First-principles data

Within DFT (r2SCAN), Cu5Si2S7 (Cc) is found to have an interband ε2 (0.5 eV) of 14, an interband ε2 (0.75 eV) of 3.8, an interband ε2 (1 eV) of 1.8, an interband ε2 (1.25 eV) of 0.94, an interband ε2 (1.5 eV) of 0.54 and an interband ε2 (2 eV) of 0.73. Within r2SCAN+SOC, La2CoGaO6 (R-3) is found to have a valence spin splitting of 0.00 meV, a valence spin splitting coefficient α of 0.00 eV Å, a conduction spin splitting of 0.00 meV and a conduction spin splitting coefficient α of 0.00 eV Å.